α-quartz SiO2(10-10) with 7.6 vicinal silanols per nm², after adsorbing 3.1 HF per nm² (1.31 nm² cell) was studied in r2SCAN+rVV10 (remark: from a provisional projection), where its bond-averaged F-Si ICOHP for added F atoms with Si coordination number 1 equals -8.96 eV and its ICOBI bond index of the F–Si bonds, averaged over added F with Si coordination number 1 equals 0.65.